Simulation summary

- (100) silicon with a 2×1 dimer reconstruction and every dimer atom singly H-terminated, etch step (*Si)2(*SiH)Si• + HCl(g) → (*Si)2(*SiH)SiCl + H(g) (the dangling bond taking Cl from HCl), simulation cell of 1.18 nm²: r²SCAN+rVV10 (remark: its k-points omit Γ, so the gap may be too wide) position of the slab's lowest empty electronic level after the step and loss of any gaseous product (vacuum level set to zero) -3.78 eV
- (100) germanium with a 2×1 dimer reconstruction and every dimer atom singly F-terminated, etch step (*Ge)2(*GeF)GeF + H2O(g) → (*Ge)2(*GeF)Ge(OH) + HF(g) (H2O replacing F), simulation cell of 1.28 nm²: r²SCAN+rVV10 (remark: its k-points omit Γ, so the gap may be too wide) position of the slab's lowest empty electronic level after the step and loss of any gaseous product (vacuum level set to zero) -5.58 eV
- β-Si₃N₄(0001) surface with 6.0 NH₂/nm² and 6.0 NH/nm², reaction N-Zr(NMe2)3* + N2H4 → N-Zr(NMe2)2(NHNH2)* + HNMe2 (co-reactant's ligand exchange; following N-H* + Zr(NMe2)4 → N-Zr(NMe2)3* + HNMe2; the grafted Zr is bonded to one NH and one NH2 of the surface), in-plane supercell area of 1.50 nm²: HSE06-D3(BJ)//r²SCAN+rVV10 position of the reacted slab's lowest empty electronic state relative to E_vac after release of any product gas -1.05 eV